Calculated properties

Crystal & Space group & System & Theory & Result \\
\hline
ScRhAs & P$\bar{6}$2m & (10$\bar{1}$0) slab, d$_{slab}$ = 5.7 Å & PBEsol & density of states within about 0.2 eV of the Fermi level 0.610 states/eV per atom \\
Ta$_{2}$RuAl$_{3}$ & P6$_{3}$/mmc & (10$\bar{1}$0) slab, d$_{slab}$ = 8.8 Å & SevenNet-0 (machine-learned potential) & surface energy 1.65 J/m2 \\
Sc$_{3}$ZrPd$_{2}$ & P4/mmm & - & PET-OMat-S (machine-learned potential) & lowest optical phonon at the zone centre (negative if imaginary) 79.59 cm⁻¹ \\
Co$_{4}$CuGa$_{5}$ & P4/mmm & - & r2SCAN & lattice constant a 2.872 Å; lattice constant c 14.46 Å; density 9.023 g/cm³; mean distance to the nearest neighbour 2.477 Å; shortest distance between two atoms 2.456 Å \\